Simulation summary

Crystal; Case; Method; Quadrupole coupling eQVzz/h of ²⁷Al [MHz]; Net spin on the atom (in its Voronoi cell) [electrons]
wurtzite aluminum nitride; lithium-vacancy pair (LiAl–VN), charge -2, spin 1/2, about Cs symmetry, nucleus: Al with 3 N at 1.90 to 1.92 Å, with the most spin; DD-PBE0 on HSE06 geometries; -1.45; 0.261
sapphire (aluminium oxide); manganese substituting for aluminum (MnAl), charge -1, spin 5/2, about C3 symmetry, nucleus: Al with 6 O at 1.90 to 1.93 Å, 2.76 Å from the atom with the most spin; r2SCAN on HSE06 geometries; 1.13; 0.000